Simulation summary

Within PBEsol, MgPb3Se4 (space group P-43m) (remark: doubtful) is found to have an average electronic part of the relative permittivity of 7.550 and a long-wavelength index of refraction (isotropic average) of 2.748.
Within EV93, AuBSe2 (space group I-42d) (remark: doubtful) is found to have an average electronic part of the relative permittivity of 11.65 and a long-wavelength index of refraction (isotropic average) of 3.413.
Within PBEsol, NaSbTe2 (space group R3m, No. 160) (remark: doubtful) is found to have an average electronic part of the relative permittivity of 16.43 and a long-wavelength index of refraction (isotropic average) of 4.054.
NaNCO (space group R3m, No. 160) was studied in LDA, where its average electronic part of the relative permittivity equals 2.230, its long-wavelength index of refraction (isotropic average) equals 1.493 and its birefringence (ne − no) equals 0.266. As measured, it has a refractive index of 1.389 (F5_1 type, at 589 nm, in the basal plane).
ordered Hg0.25Zn0.75S (space group P3m1, No. 156) ((0001) biaxial strain, ε = +1%) was studied in r²SCAN (remark: doubtful), where its average electronic part of the relative permittivity equals 6.125 and its long-wavelength index of refraction (isotropic average) equals 2.475.
Ba3As2S8 (space group P-3m1) was studied in HLE16, where its average electronic part of the relative permittivity equals 4.287, its strong-absorption edge at α = 10 × 10⁴ cm⁻¹ equals 3.085 eV, its spectral reflectance at 589 nm equals 16.81 %, its RI at 589 nm equals 2.389, its Im(ñ) at 589 nm equals 0.024 and its RI at 193 nm equals 2.379.
ZrTiPt2Si2 (space group P-4m2) was studied in N12 (remark: doubtful), where its average electronic part of the relative permittivity equals 17.51 and its long-wavelength index of refraction (isotropic average) equals 4.185.
Within HLE16, BeTiIrGa (space group F-43m, No. 216) (remark: doubtful) is found to have an average electronic part of the relative permittivity of 28.56 and a long-wavelength index of refraction (isotropic average) of 5.344.
α-sodium monouranate (under +1.5% shear between [010] and [100]) was studied in r²SCAN+D4, where its average electronic part of the relative permittivity equals 3.578 and its long-wavelength index of refraction (isotropic average) equals 1.891.
Within PBEsol, MgGaF5 (space group P-1) is found to have an average electronic part of the relative permittivity of 2.178 and a long-wavelength index of refraction (isotropic average) of 1.476.
HfSn5N8 (space group R-3m) was studied in AK13 (remark: doubtful), where its average electronic part of the relative permittivity equals 7.189 and its long-wavelength index of refraction (isotropic average) equals 2.681.
KBaSb (space group F-43m, No. 216) was studied in SOGGA (remark: doubtful), where its average electronic part of the relative permittivity equals 6.339 and its long-wavelength index of refraction (isotropic average) equals 2.518.
Within AK13, K5AgO2Se (space group P4/mmm, No. 123) is found to have an average electronic part of the relative permittivity of 2.640 and a long-wavelength index of refraction (isotropic average) of 1.625.
Within PBEsol, Ba2BiBr (space group R-3m, No. 166) (remark: doubtful) is found to have an average electronic part of the relative permittivity of 8.301 and a long-wavelength index of refraction (isotropic average) of 2.881.
Within PBEsol, lithium bismuthate (LiBiO3) (space group R3c, No. 161) (remark: doubtful) is found to have an average electronic part of the relative permittivity of 6.779 and a long-wavelength index of refraction (isotropic average) of 2.604.
MgZn2O3 (space group P3m1) (-1.2% uniaxial strain along [11-20]) was studied in PBEsol (remark: doubtful), where its average electronic part of the relative permittivity equals 4.254 and its long-wavelength index of refraction (isotropic average) equals 2.062.